Calculated properties

According to r²SCAN+rVV10, a 2D slab of ordered GeSe0.5Te0.5 has a hole mass (harmonic mean over directions) of 0.141 m_e.
At the GGA-PBEsol level, cubic AlF3 (under biaxial strain of +2% in the (001) plane, other dimensions fixed) (remark: doubtful) shows a hole mass (harmonic mean over directions) of 2.345 m_e.
At the GGA-PBEsol level, ordered Ge1.5Si1.5N4 (C2) (remark: doubtful) shows a hole mass (harmonic mean over directions) of 1.351 m_e.
According to r²SCAN, LaScO3 (C2/m) (under biaxial strain of -0.5% in the (100) plane) has a hole mass (harmonic mean over directions) of 1.689 m_e, an energy relative to the unstrained cell of 0.593 meV/atom and a mean in-plane stress, positive in tension of -1.013 GPa.
At the rev-vdW-DF2 level, Ga3PAs2 (Cm) shows a hole mass (harmonic mean over directions) of 0.081 m_e.
According to GGA-PBEsol, ordered Sc0.5In0.5N (R-3m) (P = 8 GPa) has a hole mass (harmonic mean over directions) of 0.395 m_e.
At the GGA-PBE level, CsRbPb2Cl6 (P4/mmm) shows a hole mass (harmonic mean over directions) of 0.224 m_e.
According to r²SCAN+rVV10, Re2O4Cl5 (P1) (under biaxial strain of +1.5% in the (001) plane, other dimensions fixed) (remark: doubtful) has a hole mass (harmonic mean over directions) of 5.768 m_e.
According to r²SCAN, BaCdOSe (Pm) has a hole mass (harmonic mean over directions) of 0.451 m_e.
According to revPBE, ordered Cd0.4Zn0.6Se0.4Te0.6 (Cm) has a hole mass (harmonic mean over directions) of 0.193 m_e.
At the r²SCAN level, CdZnIn4O8 (F-43m) (at 20 GPa) (remark: doubtful) shows a hole mass (harmonic mean over directions) of 1.712 m_e.
According to GGA-PBEsol, a 2D slab of ordered Hf0.4Zr0.2Ti0.4S2 (uniaxial strain ε_yy = +1%, y in-plane and ⊥ shortest lattice vector) has a hole mass (harmonic mean over directions) of 0.192 m_e, an energy relative to the unstrained cell of 0.685 meV/atom and a uniaxial stress, positive in tension of 0.767 N/m.